First-principles data

- bixbyite In2O3 in Ia-3, Mg on In's site next to Zn on In's site, charge -1, spin 1/2, on the In site with 6 O at a mean 2.18 Å and the In site with 6 O at a mean 2.19 Å, about C1 symmetry, nucleus: In with 6 O at 2.15 to 2.20 Å, 2.17 Å from the atom with the most spin: HSE06 (remark: this charge is never the stable one; the isotropic part lacks core polarization) Fermi contact hyperfine parameter a of ¹¹⁵In -113 MHz, axial hyperfine parameter b for indium-115 (with A∥ = a + 2b) -2.90 MHz
- zinc-blende indium(III) phosphide in F-43m, Si_{In}-Vac_{P} associate, charge +1, spin 1/2, about Cs symmetry, nucleus: In with 4 P at 2.54 to 2.60 Å, 4.02 Å from the atom with the most spin: PBEsol on HSE06 geometries (remark: the isotropic part lacks core polarization) Fermi contact hyperfine parameter a of ¹¹⁵In 178 MHz, axial hyperfine parameter b for indium-115 (with A∥ = a + 2b) 12.6 MHz
- InGaZnO4 in P2/m, W on In's site next to Zn on Ga's site, Ga and Zn ordered in rows, charge +1, spin 1/2, on the In site with 6 O at a mean 2.19 Å, about C1 symmetry, nucleus: In with 6 O at 2.14 to 2.31 Å, 3.34 Å from the atom with the most spin, mean of 2 alike: HSE06 (remark: the isotropic part lacks core polarization) Fermi contact hyperfine parameter a of ¹¹⁵In 338 MHz, axial hyperfine parameter b for indium-115 (with A∥ = a + 2b) 5.09 MHz